DFT results

compound, case, theory, remark, E_TS − E_IS [eV], reverse energy barrier [eV], ΔE_rxn [eV]
Si dangling bond (three O back bonds) near the interface of SiO2 with the polar faces of 4H-SiC, "4.6 Å into the amorphous SiO2 from interface 1, the Si face, (0001), of 4H-SiC against SiO2, total charge 0, reaction: Si-H + HF → Si-F + H2", r²SCAN+rVV10, one path at one site in one model; not checked against measurements, 1.59, 2.68, -1.09